{"compound": "Cu2ZnSn0.625Ge0.375S4", "space_group": "Pmn21", "system": "random alloy", "method": "HSE06", "calculated energy gap [eV]": 1.4}
{"compound": "SrAgP", "space_group": "P63/mmc, hexagonal", "system": "Fe replacing Ag (FeAg)", "method": "r2SCAN with HSE06 band edges", "unpaired-electron count n_unp at a net charge of +1": 4, "unpaired-electron count n_unp at a net charge of 0": 3}
{"compound": "Nb2GaC MAX phase", "space_group": "P63/mmc, hexagonal", "system": "(0001) surface, terminated by Ga over Nb", "method": "r2SCAN", "workfunction [eV]": 4.3}
{"compound": "alpha-PbO2-type GeO2", "space_group": "Pbcn, orthorhombic", "system": "C replacing O (CO)", "method": "DD-RSH-CAM", "remark": "further charges may be stable", "(4+/3+) CTL above the VBM [eV]": 2.62, "(4+/3+) CTL below the CBM [eV]": 2.63, "(3+/2+) CTL above the VBM [eV]": 2.64, "(3+/2+) CTL below the CBM [eV]": 2.60, "(2+/+) CTL above the VBM [eV]": 2.90, "(2+/+) CTL below the CBM [eV]": 2.35}